Crystal & Space group & Functional & Result \\
\hline
Ba$_4$Cu$_6$NiO$_{15}$Y$_2$ & Cm, monoclinic & r2SCAN+U & net magnetization 0.01 μB per atom \\
C$_8$H$_{12}$CuN$_4$O$_6$V$_2$ & P2$_1$/c, monoclinic & r2SCAN+rVV10 & effective hole mass for density of states calculations 10 m_e; effective valence band density of states (300 K) 8e+20 cm^-3; valence-band separation E$_{v1}$ − E$_{v2}$ within the VBM spin channel 0.00 eV; energy separation between the spin-up and spin-down valence-band maxima 0.12 eV \\
Ca$_2$CuIrO$_6$ & C2/m, monoclinic & r2SCAN & net magnetization 0.00 μB per atom \\
AgF$_5$Ru & C2/c, monoclinic & HSE06 & calculated lowest direct bandgap 2.31 eV \\
AgAuRhY & Pmmm, orthorhombic & r2SCAN & ħω_p (intraband, unscreened) 3.44 eV; smallest principal value of unscreened ħω_p 3.30 eV; energy of the lowest-lying plasmon 11.18 eV; solar absorptivity of the opaque material 42 %; visible light transmission (VLT) through a 10 nm film 17 %; width of the energy range where the principal components of Re ε differ in sign 0.00 eV \\
Cu$_3$MgNi$_4$O$_{12}$ & Im-3, cubic & r2SCAN+U & μ$_{0M}$ 0.19 T; spin polarization at E$_F$ 100 % \\
Ca$_2$Pd$_4$ScSn$_3$ & P-4m2, tetragonal & r2SCAN & density of states at the Fermi level 0.46 per eV per atom \\
Ga$_3$Ni$_2$RuZr$_3$ & P-62m, hexagonal & r2SCAN & reflectivity at 450 nm 53 %; reflectivity at 550 nm 51 %; reflectivity at 633 nm 48 %; reflectivity at 650 nm 48 % \\
NbVO4 & C2 & r2SCAN+U & formation energy from the elements -2.77 eV/atom \\
Ga$_3$PdSc$_4$ & P4/mmm, tetragonal & r2SCAN & elastic tensor component C$_{11}$ 123 GPa; elastic tensor component C$_{12}$ 77.7 GPa; elastic tensor component C$_{13}$ 78.3 GPa; elastic tensor component C$_{33}$ 112 GPa; elastic tensor component C$_{44}$ 63.7 GPa; elastic tensor component C$_{66}$ 67.3 GPa \\
Pt$_2$Se$_3$Sn & P-3m1, trigonal & r2SCAN & colour parameter L* 75; CIE a* 1; CIELAB b* (+ yellow, − blue) 0.00; CIELAB chroma C* 1 \\
AgInLa$_2$Rh & P2$_1$/m, monoclinic & r2SCAN & density of states at the Fermi level 0.67 per eV per atom \\